DFT results

With PBEsol+SOC, we obtain for the (001) surface of UMn4P2 (P42/mnm) (5.4 Å film) (remark: doubtful) a work function of 3.91 eV.
With HSE06, we obtain for a (101)-oriented surface of Sc₅RhGa₄ (P4/mmm) (t_film = 12.9 Å) a work function of 3.39 eV.
Calculations on a (101̄0)-oriented surface of La₃Pd₂NiSn₃ (P6̄2m) (t_film = 13.1 Å) with HSE06 yield a work function of 2.67 eV.
Calculations on a slab model of the (110) surface of HfIrSn (around 9 angstroms thick, outermost iridium swapped out for ruthenium) with HSE06 (remark: doubtful: this k-mesh is coarse for a metal) yield a work function of 3.85 eV.
Calculations on a (111)-oriented surface of Pd₆Zn₂B (Fm3̄m) (t_film = 9.1 Å) with PBEsol yield a work function of 4.89 eV.
Calculations on a (010) film of ScTiGe4 (about 9 Å thick (on the ordered crystal's own axes), with Y for the outermost Sc) with HSE06 (remark: doubtful) yield a work function of 4.06 eV.
Calculations on the (10-10) surface of CaCdPb (P-62m) (6.7 Å film) with r²SCAN yield a work function of 3.30 eV.
Calculations on a (100)-oriented surface of TiRh₂Al (I4/mmm) (t_film = 4.1 Å) with r²SCAN yield a work function of 4.42 eV.
Calculations on the (110) surface of TaNbMoMn (P4mm) (11.0 Å film) with r2SCAN+rVV10 (remark: doubtful: the cells may be in different spin or electronic states, so their differences needn't come from the stated change) yield a work function of 4.65 eV.
With HSE06, we obtain for a slab model of the (0001) surface of TiZn₃ (around 8 angstroms thick, outermost zinc swapped out for platinum) a work function of 4.77 eV.
With vdW-DF, we obtain for a (100)-oriented surface of Co₃Ni₂O₈ (C2/m) (t_film = 13.3 Å) a work function of 5.27 eV.
Calculations on a (001)-oriented surface of Ir₆CoGa₅ (Immm) (t_film = 6.4 Å) with LDA (remark: doubtful) yield a work function of 5.31 eV.